{"formula": "Pb₃(BO₃)₂", "sg": "C2/m, #12", "xc": "r²SCAN+rVV10 shifted to the HSE06 gap", "direct-transition absorption onset at α = 1 × 10⁴ cm⁻¹ [eV]": 3.95, "calculated absorption threshold measured from the band-gap energy [eV]": 0.20, "direct-transition absorption onset at α = 10 × 10⁴ cm⁻¹ [eV]": 4.34, "absorption coefficient at 589 nm from direct transitions [per μm]": 0.00, "limiting efficiency of a 0.5-micrometre-thick solar cell based on the direct absorption spectrum [%]": 0.0}
{"formula": "FrBi(SO4)2", "sg": "R-3", "xc": "r²SCAN shifted to the HSE06 gap", "direct-transition absorption onset at α = 1 × 10⁴ cm⁻¹ [eV]": 5.96, "calculated absorption threshold measured from the band-gap energy [eV]": 0.04, "direct-transition absorption onset at α = 10 × 10⁴ cm⁻¹ [eV]": 6.09, "absorption coefficient at 589 nm from direct transitions [per μm]": 0.00, "limiting efficiency of a 0.5-micrometre-thick solar cell based on the direct absorption spectrum [%]": 0.0}
{"formula": "C₁₃H₁₄Cl₂CoN₂", "sg": "Imm2, #44", "xc": "r²SCAN+rVV10 shifted to the HSE06 gap", "direct-transition absorption onset at α = 1 × 10⁴ cm⁻¹ [eV]": 3.78, "calculated absorption threshold measured from the band-gap energy [eV]": 0.20, "direct-transition absorption onset at α = 10 × 10⁴ cm⁻¹ [eV]": 4.37, "absorption coefficient at 589 nm from direct transitions [per μm]": 0.00, "limiting efficiency of a 0.5-micrometre-thick solar cell based on the direct absorption spectrum [%]": 0.3}
{"formula": "Sr₃ZnTa₂O₉", "sg": "P-3m1, #164", "xc": "r²SCAN shifted to the HSE06 gap", "direct-transition absorption onset at α = 1 × 10⁴ cm⁻¹ [eV]": 5.32, "calculated absorption threshold measured from the band-gap energy [eV]": 0.32, "direct-transition absorption onset at α = 10 × 10⁴ cm⁻¹ [eV]": 5.58, "absorption coefficient at 589 nm from direct transitions [per μm]": 0.00, "limiting efficiency of a 0.5-micrometre-thick solar cell based on the direct absorption spectrum [%]": 0.0}
{"formula": "BaLa₇Mg₅Nb₃O₂₄", "sg": "Cm, #8", "xc": "r²SCAN shifted to the HSE06 gap", "direct-transition absorption onset at α = 1 × 10⁴ cm⁻¹ [eV]": 4.82, "calculated absorption threshold measured from the band-gap energy [eV]": 0.31, "direct-transition absorption onset at α = 10 × 10⁴ cm⁻¹ [eV]": 5.23, "absorption coefficient at 589 nm from direct transitions [per μm]": 0.00, "limiting efficiency of a 0.5-micrometre-thick solar cell based on the direct absorption spectrum [%]": 0.0}
{"formula": "In(NH₃)(NH₂)F₂", "sg": "P2₁/c, #14", "xc": "r²SCAN+rVV10 shifted to the HSE06 gap", "direct-transition absorption onset at α = 1 × 10⁴ cm⁻¹ [eV]": 5.81, "calculated absorption threshold measured from the band-gap energy [eV]": 0.49, "direct-transition absorption onset at α = 10 × 10⁴ cm⁻¹ [eV]": 6.83, "absorption coefficient at 589 nm from direct transitions [per μm]": 0.00, "limiting efficiency of a 0.5-micrometre-thick solar cell based on the direct absorption spectrum [%]": 0.0}
{"formula": "C₁₄H₉BrN₂O₂", "sg": "P2₁, #4", "xc": "r²SCAN+rVV10 shifted to the HSE06 gap", "direct-transition absorption onset at α = 1 × 10⁴ cm⁻¹ [eV]": 3.87, "calculated absorption threshold measured from the band-gap energy [eV]": 0.04, "direct-transition absorption onset at α = 10 × 10⁴ cm⁻¹ [eV]": 3.88, "absorption coefficient at 589 nm from direct transitions [per μm]": 0.00, "limiting efficiency of a 0.5-micrometre-thick solar cell based on the direct absorption spectrum [%]": 0.1}
{"formula": "SrIn2As2O7", "sg": "R32", "xc": "r²SCAN shifted to the HSE06 gap", "direct-transition absorption onset at α = 1 × 10⁴ cm⁻¹ [eV]": 4.43, "calculated absorption threshold measured from the band-gap energy [eV]": 0.14, "direct-transition absorption onset at α = 10 × 10⁴ cm⁻¹ [eV]": 4.55, "absorption coefficient at 589 nm from direct transitions [per μm]": 0.00, "limiting efficiency of a 0.5-micrometre-thick solar cell based on the direct absorption spectrum [%]": 0.0}
{"formula": "CaSnO3", "sg": "Imma", "xc": "r²SCAN shifted to the HSE06 gap", "direct-transition absorption onset at α = 1 × 10⁴ cm⁻¹ [eV]": 4.20, "calculated absorption threshold measured from the band-gap energy [eV]": 0.23, "direct-transition absorption onset at α = 10 × 10⁴ cm⁻¹ [eV]": 4.91, "absorption coefficient at 589 nm from direct transitions [per μm]": 0.00, "limiting efficiency of a 0.5-micrometre-thick solar cell based on the direct absorption spectrum [%]": 0.0}
{"formula": "LiAgPtF₆", "sg": "P-31c, #163", "xc": "r²SCAN shifted to the HSE06 gap", "direct-transition absorption onset at α = 1 × 10⁴ cm⁻¹ [eV]": 3.63, "calculated absorption threshold measured from the band-gap energy [eV]": 0.09, "direct-transition absorption onset at α = 10 × 10⁴ cm⁻¹ [eV]": 3.69, "absorption coefficient at 589 nm from direct transitions [per μm]": 0.00, "limiting efficiency of a 0.5-micrometre-thick solar cell based on the direct absorption spectrum [%]": 0.8}
{"formula": "LiVO(CO₃)", "sg": "P2₁/c, #14", "xc": "r²SCAN+U shifted to the HSE06 gap", "direct-transition absorption onset at α = 1 × 10⁴ cm⁻¹ [eV]": 2.87, "calculated absorption threshold measured from the band-gap energy [eV]": 0.17, "direct-transition absorption onset at α = 10 × 10⁴ cm⁻¹ [eV]": 3.50, "absorption coefficient at 589 nm from direct transitions [per μm]": 0.00, "limiting efficiency of a 0.5-micrometre-thick solar cell based on the direct absorption spectrum [%]": 5.7}
{"formula": "TlSeO4", "sg": "R32", "xc": "r²SCAN shifted to the HSE06 gap", "direct-transition absorption onset at α = 1 × 10⁴ cm⁻¹ [eV]": 3.90, "calculated absorption threshold measured from the band-gap energy [eV]": 0.97, "direct-transition absorption onset at α = 10 × 10⁴ cm⁻¹ [eV]": 4.09, "absorption coefficient at 589 nm from direct transitions [per μm]": 0.00, "limiting efficiency of a 0.5-micrometre-thick solar cell based on the direct absorption spectrum [%]": 0.1}